HfZrSe<sub>2</sub>Te<sub>2</sub> [P-3m1]
functional: LDA
remark: doubtful
mean density of states in a window of roughly ±0.4 eV centred on E<sub>F</sub>: 0.264 states/eV per atom

ZrTiN<sub>2</sub> [P-6m2], hafnium atom occupying a titanium lattice site, 25% Hf
functional: GGA-PBE
mean density of states in a window of roughly ±0.4 eV centred on E<sub>F</sub>: 0.300 states/eV per atom